We ran ωB97M-V/SMD//B3LYP-D4 on Ti–N bond breaking by HF(aq) aided by H3O⁺(aq) at an oxidized titanium nitride surface (cluster model: TiF3-NH2) (extra explicit H2O: 3, etchant: 1 mol/L, preassociated, pathway: metal binds incoming ligand first) (remark: this method missed its lab check; includes the metal's uptake of water; the metal may hold too few waters) and found that its electronic energy ΔE of the prereaction complex referenced to the free reactants is -176.2 kJ/mol, its E_elec rel. to isolated reactants (TS1, Ti-F formation/H transfer) is -127.1 kJ/mol, its electronic energy of the intermediate (bond intact, new non-water ligand on the metal) relative to separated reactants is -206.9 kJ/mol, its electronic energy of the second transition state (Ti–N bond breaking with hydrogen transfer) with respect to the isolated reactants is -147.6 kJ/mol and its Eel(product complex) − Eel(separated reactants) is -254.1 kJ/mol.
We ran ωB97M-V/SMD//B3LYP-D4 on the Si–N bond-breaking reaction between H3PO4 and Si(OH)3-NH2 (silicon nitride in the cluster approximation) under aqueous conditions (1 further explicit water, etchant at 1 mol/L, associative path) (remark: this method missed its lab check) and found that its electronic energy ΔE of the prereaction complex referenced to the free reactants is -80.0 kJ/mol, its electronic energy of TS1 (Si–O bond formation) relative to the isolated reactants is -75.2 kJ/mol, its electronic energy ΔE of the addition intermediate referenced to the free reactants is -117.7 kJ/mol, its electronic energy of the second transition state (Si–N bond breaking with hydrogen transfer) with respect to the isolated reactants is -74.6 kJ/mol and its Eel(product complex) − Eel(separated reactants) is -149.9 kJ/mol.
We ran ωB97M-V/SMD//B3LYP-D4 on the aqueous cleavage of the Ge-Ge bond of GeH2(GeH3)-GeH3 (a cluster model of germanium) by water (3 further explicit waters, in pure water, direct path with no adduct) (remark: this method missed its lab check) and found that its electronic energy ΔE of the prereaction complex referenced to the free reactants is -25.8 kJ/mol, its ΔE_elec(separated reactants → IM, bond cleaved, new group on the centre) is 119.7 kJ/mol, its ΔE_elec of the H-transfer transition state TS2 vs. separated reactants is 122.0 kJ/mol and its Eel(product complex) − Eel(separated reactants) is 2.0 kJ/mol.
We ran ωB97M-V/SMD//B3LYP-D4 on Si–N bond cleavage in Si(CH3)3-NHSiH3 (a cluster model of SiCN) by OH⁻ in aqueous solution (3 additional explicit water molecules, 1 M etchant, associative mechanism) (remark: this method missed its lab check) and found that its electronic energy ΔE of the prereaction complex referenced to the free reactants is -29.7 kJ/mol, its electronic energy of TS1 (Si–O bond formation) relative to the isolated reactants is 18.2 kJ/mol, its electronic energy ΔE of the addition intermediate referenced to the free reactants is 12.7 kJ/mol, its electronic energy of the second transition state (Si–N bond breaking with hydrogen transfer) with respect to the isolated reactants is 24.5 kJ/mol and its Eel(product complex) − Eel(separated reactants) is -74.3 kJ/mol.